Simulation summary

Formula & Symmetry & Case & Method & Result & experimental value \\
\hline
Nb$_2$ZrC$_2$ & #166 & - & r²SCAN & D$_{calc}$ 7.29 g/cm3; E$_{compound}$ − E$_{competing}$ phases 3 meV atom⁻¹; atomisation energy per atom 7.51 eV atom⁻¹; density of states at the Fermi level 0.23 per eV per atom & - \\
BaTl$_2$SiS$_4$ & #14 & - & r2SCAN+rVV10 & D$_{calc}$ 5.37 g/cm3; E$_{compound}$ − E$_{competing}$ phases 9 meV atom⁻¹; atomisation energy per atom 4.19 eV atom⁻¹ & - \\
GaAg$_2$Te$_3$ & #44 & - & r²SCAN & D$_{calc}$ 6.03 g/cm3; E$_{compound}$ − E$_{competing}$ phases 42 meV atom⁻¹; atomisation energy per atom 2.77 eV atom⁻¹; density of states at the Fermi level 0.55 per eV per atom & - \\
CuTi$_{32}$C$_{12}$N$_{16}$ & #155 & non-spin-polarized & r²SCAN & D$_{calc}$ 5.11 g/cm3; atomisation energy per atom 6.74 eV atom⁻¹; density of states at the Fermi level 0.30 per eV per atom & - \\
BeP$_2$ (beryllium diphosphide) & #15 & - & r²SCAN & D$_{calc}$ 2.49 g/cm3; E$_{compound}$ − E$_{competing}$ phases -217 meV atom⁻¹; atomisation energy per atom 3.92 eV atom⁻¹ & BeP2 (phase not stated): density 2.49 g/cm³ \\
In$_2$Zr$_6$C & #225 & - & r²SCAN & D$_{calc}$ 7.04 g/cm3; E$_{compound}$ − E$_{competing}$ phases 72 meV atom⁻¹; atomisation energy per atom 5.61 eV atom⁻¹; density of states at the Fermi level 0.76 per eV per atom & - \\
In$_2$AcPbBa$_4$O$_{10}$ & #123 & - & GGA-PBEsol & D$_{calc}$ 7.31 g/cm3; E$_{compound}$ − E$_{competing}$ phases 52 meV atom⁻¹; density of states at the Fermi level 0.06 per eV per atom & - \\
AlNi$_4$Fe$_3$ & #139 & - & r²SCAN & D$_{calc}$ 7.83 g/cm3; E$_{compound}$ − E$_{competing}$ phases 49 meV atom⁻¹; atomisation energy per atom 4.73 eV atom⁻¹; density of states at the Fermi level 0.51 per eV per atom & - \\